{"formula": "amorphous Ga-Zn mixed oxide with a molar Ga-to-Zn ratio of 1:5", "case": "Zn atom (bonded to 3 O and 1 H; to 4 O without the defect; 1.68 Å from the defect) at an O vacancy with one H 2.1 Å away (charge -1; as H on metal; the missing O was bonded to 1 Ga and 2 Zn; the metals nearest to the vacant site are Ga at 1.4 Å, Zn at 1.7 Å, Zn at 1.7 Å, Zn at 2.9 Å and Ga at 3.2 Å)", "xc": "LAK on r²SCAN geometries", "remark": "such values missed their lab check; a learned potential made the glass; metals trap two of the electrons, and in HSE06 such forms are almost never as stable as charge +1; the sign means little, as η is near 1", "quadrupole coupling C_Q of ⁶⁷Zn [MHz]": -21.4}
{"formula": "amorphous In-Zn mixed oxide with a molar In-to-Zn ratio of 1:2", "case": "Zn atom (bonded to 4 O; to 5 O without the defect; 3.90 Å from the defect) at interstitial H (charge -1; as H on metal; nearest metals Zn at 1.6 Å, Zn at 1.8 Å, Zn at 2.5 Å, In at 2.9 Å and Zn at 3.3 Å)", "xc": "LAK on r²SCAN geometries", "remark": "such values missed their lab check; a learned potential made the glass; usually not the lowest form at this charge", "quadrupole coupling C_Q of ⁶⁷Zn [MHz]": 18.6}
{"formula": "amorphous Ga-Zn mixed oxide with a molar Ga-to-Zn ratio of 1:1", "case": "Zn atom (bonded to 3 O; to 4 O without the defect; 1.81 Å from the defect) at an O vacancy (charge 0; the missing O was bonded to 1 Ga and 2 Zn; nearest metals Ga at 1.4 Å, Zn at 1.5 Å, Zn at 1.8 Å, Ga at 3.3 Å and Ga at 3.4 Å)", "xc": "LAK on r²SCAN geometries", "remark": "such values missed their lab check; a learned potential made the glass; the sign means little, as η is near 1", "quadrupole coupling C_Q of ⁶⁷Zn [MHz]": -24.7}
{"formula": "amorphous Ga-Zn mixed oxide with a molar Ga-to-Zn ratio of 1:2", "case": "Zn atom (bonded to 4 O; 3.79 Å from the defect) at interstitial H (charge -1; as a hydroxyl; nearest metals Zn at 2.4 Å, Zn at 2.4 Å, Zn at 2.4 Å, Zn at 2.7 Å and Ga at 2.9 Å)", "xc": "r2SCAN", "remark": "such values missed their lab check; a learned potential made the glass; it may ionize in a larger cell; metals trap two of the electrons, and in HSE06 such forms are almost never as stable as charge +1; includes a lasting rearrangement of the glass", "quadrupole coupling C_Q of ⁶⁷Zn [MHz]": -10.5, "field-gradient asymmetry η": 0.84}
{"formula": "In-Ga-Zn oxide (amorphous, 1:1:2 metal atomic ratio)", "case": "Zn atom (bonded to 4 O; 3.48 Å from the defect) at interstitial H (charge -1; as a hydroxyl; nearest metals Zn at 2.2 Å, In at 2.4 Å, Zn at 2.4 Å, Zn at 2.7 Å and Zn at 3.0 Å)", "xc": "LAK on r²SCAN geometries", "remark": "such values missed their lab check; a learned potential made the glass; it may ionize in a larger cell; metals trap two of the electrons, and in HSE06 such forms are almost never as stable as charge +1", "quadrupole coupling C_Q of ⁶⁷Zn [MHz]": -23.8}
{"formula": "amorphous In-Zn mixed oxide with a molar In-to-Zn ratio of 1:3", "case": "Zn atom (bonded to 4 O; 2.97 Å from the defect) at an O vacancy holding one H (charge -1; as H on metal; the missing O was bonded to 2 In and 2 Zn; nearest metals Zn at 2.1 Å, In at 2.2 Å, In at 2.3 Å, Zn at 2.8 Å and Zn at 3.0 Å)", "xc": "HSE06 on r²SCAN geometries", "remark": "such values missed their lab check; a learned potential made the glass; it may ionize in a larger cell; metals trap two of the electrons, and in HSE06 such forms are almost never as stable as charge +1", "quadrupole coupling C_Q of ⁶⁷Zn [MHz]": -20.7}
{"formula": "In-Ga-Zn oxide (amorphous, 2:1:3 metal atomic ratio)", "case": "Zn atom (neighbours O at 1.93, 1.96, 2.00 and 2.01 Å; nearest metal Zn at 2.77 Å; 2.16 Å from the defect) at an O vacancy (charge +2; the missing O was bonded to 2 Ga and 2 Zn; nearest metals Ga at 2.1 Å, Zn at 2.2 Å, Zn at 2.4 Å, Ga at 2.4 Å and Zn at 3.2 Å)", "xc": "r2SCAN", "remark": "such values missed their lab check; a learned potential made the glass", "quadrupole coupling C_Q of ⁶⁷Zn [MHz]": 23.6, "field-gradient asymmetry η": 0.28}
{"formula": "amorphous In-Zn mixed oxide with a molar In-to-Zn ratio of 1:5", "case": "Zn atom (with a share of the trapped electrons; neighbours O at 1.94, 1.97 and 2.01 Å; nearest metal In at 2.50 Å; 3.86 Å from the defect) at interstitial H (charge -1; as a hydroxyl; nearest metals Zn at 2.5 Å, Zn at 2.6 Å, Zn at 2.6 Å, Zn at 2.7 Å and In at 2.7 Å)", "xc": "HSE06 on r²SCAN geometries", "remark": "such values missed their lab check; a learned potential made the glass; it may ionize in a larger cell; metals trap two of the electrons, and in HSE06 such forms are almost never as stable as charge +1; includes a lasting rearrangement of the glass; the sign means little, as η is near 1", "quadrupole coupling C_Q of ⁶⁷Zn [MHz]": 12.8, "field-gradient asymmetry η": 0.98}